At the HSE06 ΔSCF level, a Ga atom (bonded to 2 N at 1.89 to 1.94 Å and 1 Ga at 2.46 Å; 2.8 Å from the defect's centre; 1.9 Å into the GaN from the interface) at an N vacancy with added 2 H (charge +3; 0.3 Å into the amorphous SiO2 from the interface) in a stack of GaN(11̄00) with an overlayer of SiO₂ (remark: atoms' shifts narrowly missed their lab check; one small model of the interface; atoms move off their sites; the passivant doesn't stay bonded at the defect; a lower structure may be missing) shows a Ga 2p binding energy shift referenced to the average in the interior of defect-free GaN of 1.66 eV.

At the HSE level, Mg on Hf's site next to Sc on Hf's site in monoclinic HfO2 in P21/c (in its lowest form at each charge) (remark: the pair may not be bound; its two charges lie on unlike sites or axes; not checked against measurements) shows a (-3/-1) CTL above the VBM of 1.65 eV, a d(ET − EV)/dp, -1/-3 level of 12 meV/GPa and a d[EC − ε(-1/-3)]/dP of -11 meV/GPa.